{"compound": "rhombohedral ordered Zr0.5Ti0.5N", "space_group": "R-3m, no. 166", "method": "DFT (PBEsol)", "bulk modulus [GPa]": 277}